Calculated properties

Task: estimate the HSEsol result for a manganese atom occupying a molybdenum lattice site in tetragonal Pt3Mo (P4/mmm, #123) (1-in-9 replacement).
Answer: density of electronic states g(E) within roughly 0.4 eV on either side of the Fermi level 0.543 states/eV per atom, degree of spin polarisation around EF 1.97 %, net μ_spin per cell 4.249 Bohr magnetons and largest single-site spin moment (m_max) 4.234 Bohr magnetons

Task: estimate the BEEF-vdW result for a neutral copper-on-germanium antisite in monoclinic Cu2GeSTe2 (Cm, #8) (30 atoms/cell).
Answer: density of electronic states g(E) within roughly 0.4 eV on either side of the Fermi level 0.453 states/eV per atom

Q: What does vdW-DF3-opt1 give for orthorhombic PtNiTa5Ti (Pmm2, #25)?
A: The density of electronic states g(E) within roughly 0.4 eV on either side of the Fermi level is 0.778 states/eV per atom and the ΔH_mix relative to TiTa5Pt2 (P-4m2) and TiTa5Ni2 (P-4m2) is 3.467 meV/atom.

Q: What does MS-PBEl give for a neutral ruthenium-on-aluminum antisite in cubic Al12Ru (Im-3, #204) (26 atoms/cell)?
A: The density of electronic states g(E) within roughly 0.4 eV on either side of the Fermi level is 0.332 states/eV per atom.

Task: estimate the PBEsol result for a neutral C vacancy (site 1 of 2) in GeSiC (Cm) (36-atom cell).
Answer: density of electronic states g(E) within roughly 0.4 eV on either side of the Fermi level 0.130 states/eV per atom

Q: What does PBEsol give for rhombohedral Zr4Hf3N7 (R3, #146)?
A: The density of electronic states g(E) within roughly 0.4 eV on either side of the Fermi level is 0.328 states/eV per atom.

Task: estimate the HSE06 result for the neutral scandium vacancy in hexagonal InZnSc (P6_3mc, #186) (36 atoms/cell).
Answer: density of electronic states g(E) within roughly 0.4 eV on either side of the Fermi level 0.334 states/eV per atom

Task: estimate the HSE06 result for Mg2ScCu (P4mm).
Answer: density of electronic states g(E) within roughly 0.4 eV on either side of the Fermi level 0.428 states/eV per atom